DFT-r2SCAN run on Cs2Am(AsO4)2 (I41/amd) finished: avg. Bader charge (Cs) = 0.89 e, avg. Bader charge (Am) = 2.55 e, avg. Bader charge (As) = 2.80 e, avg. Bader charge (O) = -1.24 e